1. amorphous InGaZnO_x (In/Ga/Zn molar ratio 1/2/1), Ga atom (bonded to 4 O; 3.70 Å from the defect) at interstitial H (charge -1; as H on metal; nearest metals Zn at 1.6 Å, Zn at 1.8 Å, Zn at 2.9 Å, In at 3.3 Å and Ga at 3.5 Å): LAK on r2SCAN geometries (remark: such values missed their lab check; a learned potential made the glass; usually not the lowest form at this charge; includes a lasting rearrangement of the glass) ⁷¹Ga quadrupole coupling C_Q (eQV_zz/h) -9.5 MHz